DFT results

CdHg$_3$O$_4$ (Pm, no. 6), ε$_{biax}$ = +1% in the (010) plane by r²SCAN+D3(BJ) (remark: without LO-TO splitting) -> highest optical phonon frequency at Γ 577 cm^-1
Rh (P63/mmc), -2% biaxial strain in the (0001) plane by LDA -> mean density of states in a window of roughly ±0.2 eV centred on E$_F$ 1.333 states/eV per atom, strain energy per atom 22.00 meV per atom, mean in-plane stress σ$_∥$ (positive = tensile) -14.27 GPa